When NaGeP in R3m is calculated with r²SCAN, the ΔE_f is -0.37 eV per atom.
When Fe5Sn2Si in Cmmm, No. 65 is calculated with AM05 (remark: not the ground state), the density of electronic states g(E) within roughly 0.4 eV on either side of the Fermi level is 1.087 states/eV per atom, the spin polarisation of the electronic states near the Fermi level is 10.84 % and the maximum local spin moment is 2.607 Bohr magnetons.
We ran GGA-PBEsol on RhNi3Al4 in P4/mmm, No. 123 and found that its bulk modulus K is 181 GPa.
We ran PET-MAD-S 1.6 (machine-learned potential) on Ba2MgF6 in I4/mmm, No. 139 and found that its min. optical phonon freq. at Γ (imag. as negative) is 82.55 cm-1.
When Na2UF8 in I4/mmm, No. 139 is calculated with MGGAC (remark: doubtful), the electron effective mass m* is 5.66 m₀.
When InSc2CSn in P4/mmm, No. 123 (in the unit cell of AgSc2CSn) is calculated with vdW-DF, the density of electronic states g(E) within roughly 0.2 eV on either side of the Fermi level is 0.397 states/eV per atom.
When LaCoGe in P4/nmm, No. 129 is calculated with PBEsol+SOC, the density of electronic states g(E) within roughly 0.2 eV on either side of the Fermi level is 0.566 states/eV per atom, the maximum local spin moment is 0.475 Bohr magnetons and the maximum absolute site-resolved orbital moment m_orb is 0.022 Bohr magnetons.
We ran HSE on Ta4Co7Ag in R-3m, No. 166 (remark: doubtful: it includes the strain energy of another functional's geometry) and found that its ΔE_f is 0.04 eV per atom.